Simulation summary

1. LaNi3In2 (space group P-62m, #189): r²SCAN (remark: the magnetic order is undecided) largest atomic moment 0.23 μB, magnetisation 0.05 T, size of the spin polarisation at Fermi level 4 %, lead of parallel spins over the best other order 3 meV per magnetic atom
2. Zr8Mo15TeO64 (space group Cm, #8): HSE06 theoretical band gap 4.15 eV
3. Hg3TeSe2 (space group Imm2, #44), (100) slab: r²SCAN surface energy 0.17 J/m²
4. BaPd3Au2 (space group Cmmm, #65): r²SCAN bulk modulus 108 GPa